Computed values

Task: estimate the PBEsol result for Y10BC [C2/m, no. 12] (remark: doubtful: the cell and its end members may not have kept one structure).
Answer: formation energy referenced to the R-3m phases of Y5C and Y5B 6.740 meV atom⁻¹